1. rhombohedral Sc₂Pt₆B (space group R3̄m, no. 166): r2SCAN meta-GGA mean Bader basin volume (Sc) 9.7 Å³, mean Bader basin volume (Pt) 18.8 Å³, mean Bader basin volume (B) 5.1 Å³